First-principles data

| Compound | Symmetry | Method | Magnetic moment per atom [μ_B/atom] |
|---|---|---|---|
| CsCaN₃Cl₂ | No. 10 | r²SCAN+rVV10 | 0.00 |
| ZnTc₂Hf₃ | No. 164 | r2SCAN | 0.00 |
| InPd₃ | No. 194 | r2SCAN | 0.00 |
| Ni₂CsSe₃ | No. 166 | r²SCAN+rVV10 | 0.00 |
| ThC2 | P3121 | PBEsol | 0.00 |
| AlSbO₃ | No. 160 | r²SCAN+rVV10 | 0.00 |
| Nb₄AgLaO₁₂ | No. 13 | r2SCAN | 0.00 |
| Li2GeS3 | Imm2 | r2SCAN | 0.00 |
| Te₃I₄Br₄ | No. 12 | optB86b-vdW | 0.00 |
| In₃ZnBa | No. 107 | PBEsol | 0.00 |
| KSCl₅ | No. 5 | r2SCAN | 0.00 |
| PtPd₂H₂ | No. 20 | PBEsol | 0.00 |
| In₂BiSe₃I | No. 160 | r²SCAN+rVV10 | 0.00 |
| FrGeCl₃ | No. 36 | r²SCAN+rVV10 | 0.00 |
| HgRb₆S₄ | No. 186 | r²SCAN+rVV10 | 0.00 |
| yttrium monotelluride | No. 187 | r²SCAN+rVV10 | 0.42 |
| La4CH2Br2 | R-3m | r2SCAN | 0.00 |
| Y₄CaSi₃ | No. 162 | r2SCAN | 0.00 |
| orthorhombic strontium fluoride | - | r2SCAN | 0.00 |
| NaAgO2 | C2/m | HSE06 | 0.00 |
| CaTiF6 | R-3 | r²SCAN+rVV10 | 0.00 |
| NiMnAsP | No. 156 | r2SCAN | 0.00 |
| Gd2SnS2I4 | P-3m1 | r²SCAN+rVV10 | 0.00 |
| Ag₃CsS₂ | No. 12 | r2SCAN | 0.00 |